Computed values

compound, symmetry, case, method, remark, result
a-GaZnO (Ga:Zn = 1:1), -, "O atom (bonded to 2 Ga and 2 Zn; 3.93 Å from the defect) at interstitial H (charge -1; as a hydroxyl; nearest metals Zn at 2.5 Å, Ga at 2.6 Å, Zn at 2.6 Å, Zn at 2.6 Å and Zn at 2.6 Å)", r²SCAN, "such values missed their lab check; a learned potential made the glass; it may ionize in a larger cell; metals trap two of the electrons, and in HSE06 such forms are almost never as stable as charge +1; includes a lasting rearrangement of the glass", quadrupole coupling C_Q of ¹⁷O 3.18 MHz; field-gradient asymmetry η 0.73
amorphous InGaZnO4, -, "O atom (bonded to 2 In and 1 Ga; 2.73 Å from the defect) at an O vacancy holding one H (charge -1; as H on metal; the missing O was bonded to 1 In, 2 Ga and 1 Zn; nearest metals Ga at 1.8 Å, Ga at 2.1 Å, In at 2.3 Å, Zn at 2.4 Å and In at 3.7 Å)", r²SCAN, "such values missed their lab check; a learned potential made the glass; metals trap two of the electrons, and in HSE06 such forms are almost never as stable as charge +1", quadrupole coupling C_Q of ¹⁷O 4.74 MHz; field-gradient asymmetry η 0.60
gallium(III) arsenide, "F-43m, #216", "relaxed [100] tensile loading at a fixed hydrostatic pressure of 8 GPa, with the pressurized crystal as the stress and strain reference", HSE06 on r2SCAN geometries, past the first instability in r2SCAN; on a coarse k-mesh that may miss the band edges, band gap (at r2SCAN's highest stress) 0.00 eV
gaseous RhF5, -, name: rhodium pentafluoride, ωB97M-V without VV10//ωB97X-D3(BJ), -, dipole moment 1.05 D
a-InGaO (In:Ga = 3:1), -, "O atom (bonded to 2 In and 1 Ga; 3.04 Å from the defect) at an O vacancy (charge 0; the missing O was bonded to 2 In and 2 Ga; nearest metals Ga at 1.8 Å, In at 1.9 Å, Ga at 2.2 Å, In at 2.7 Å and Ga at 3.3 Å)", r²SCAN, not checked against measurements; a learned potential made the glass; it may ionize in a larger cell; with the core hole its sign may differ, initial-state O 1s binding-energy shift (relative to its element's mean in the defect-free film) -0.73 eV; initial-state O 1s binding-energy shift (relative to the same atom without the defect) -0.16 eV
β-silicon nitride, "P63/m, #176", "(H(i) + P(Si)) complex, charge +1, spin 1/2, about C1 symmetry, nucleus: N with 3 Si at 1.73 to 1.74 Å, 2.41 Å from the atom with the most spin", DD-PBE0 on HSE06 geometries, this charge is never the stable one, isotropic ¹⁴N hyperfine coupling a 5.06 MHz; axial ¹⁴N hyperfine coupling b (A∥ = a + 2b) 2.80 MHz; quadrupole coupling eQVzz/h of ¹⁴N -2.28 MHz; net spin on the atom (in its Voronoi cell) 0.044 electrons
wurtzite AlN with Sc on 50% of the cation sites, -, "(0001) film at -2% biaxial strain, one quasi-random Al24Sc24N48 cell, uniform polarization reversal through the layered hexagonal structure", r²SCAN, -, spontaneous polarization (half the charge switched along c) 105.4 μC/cm²
amorphous SiO2 with 4.1 Si-CH3 per nm², -, "O atom (in O4Ru; bonded to Ru; one of 2 alike) of reacted RuO4 (turned into CH3O4Ru (with CH3 from the slab, on Si)), coverage 0.69 per nm²", r2SCAN on r2SCAN+rVV10 geometries, "one small patch, and a learned potential made the glass; other products may be lower; less sure, as electrons probably drifted into a level that the hole pulls down", "Bader charge of O (with the core hole, counting its charge) -0.42 e; adsorbate's gain of Bader electrons with the core hole (which overstates the charge transfer) 0.26"
gas-phase DEA reaction CHF2I + e⁻ → CF2I + H⁻, -, -, PBE0-D3(BJ)//ωB97X-D3(BJ), not checked against measurements, thermochemical threshold energy at 0 K 3.41 eV
gaseous GaMe2(OEt), -, name: ethoxodimethylgallium, binary-encounter-Bethe (BEB) theory on Hartree-Fock orbitals with an ωB97M-V threshold, not checked against measurements, peak total electron-impact ionization cross section 15.6 Å²; electron energy at the peak of the ionization cross section 79 eV
Si(001) 2×1 surface without co-adsorbates, -, "reaction SiH2Cl* → SiHCl* + H* (decomposition of an adsorbed fragment; the group's H moves to a surface Si atom that is bonded to its site, and its Si atom bonds to a surface Si atom that is bonded to its site) at neighbouring atoms of two dimers in one row (Si-SiH2Cl and Si-Cl), 2.36 nm² surface cell", r2SCAN+rVV10, not checked against measurements; a bare dimer is flat rather than buckled in some state, reaction energy -0.16 eV
monoclinic hafnia, "P21/c, #14", "point defect Mo(i), charge +3, spin 1/2, about C1 symmetry, nucleus: Hf with 7 O at 2.06 to 2.21 Å, 2.89 Å from the atom with the most spin", r2SCAN on HSE06 geometries, -, net spin on the atom (in its Voronoi cell) 0.050 electrons
antipolar Pbca Hf0.5Zr0.5O2 co-doped with 3.12% Y and 3.12% Ga on the cation sublattice and charge-compensated by 1.56% vacancies on the O sublattice, -, "fully relaxed, single Hf15Zr15YGaO63 SQS", r2SCAN+rVV10, -, effective coordination number of Y 6.9; mean bond length of Y 2.272 Å; effective coordination number of Hf 6.8; mean bond length of Hf 2.137 Å; effective coordination number of Zr 6.6; mean bond length of Zr 2.139 Å
hydrogenated amorphous silicon carbonitride (SiCN:H) with 39% H (modelled as Si36N22C28H54), -, "one Cl2 molecule, at one cell's lowest site, centred 1.72 Å from the nearest atom of the undisturbed glass, closest contact Cl to N 2.32 Å", r2SCAN on r2SCAN+rVV10 geometries, "not checked against measurements; the glass is a bond-switching model; for the intact gas, which may also react with the glass", "solution energy (from the free gas, negative if bound) -0.04 eV"
gas-phase dissociation Ti(NEtMe)3⁻ → Ti(NEtMe)2⁻ + NEtMe, -, -, ωB97M-V//ωB97X-D3(BJ), not checked against measurements; spin-contaminated, dissociation energy at 0 K 3.33 eV
V_GaH_2 near the interface of amorphous SiO2 on amorphous InGaZnO4, -, "depth in a-InGaZnO4 = 2.6 Å, relative to interface 1", r²SCAN, one site in one model; a metastable level in HSE06; the glass itself may hold the carrier; includes a wider rearrangement of the stack; the same calculation in HSE06 missed its lab check, transition level above valence band of amorphous InGaZnO4 (+1/0) 1.25 eV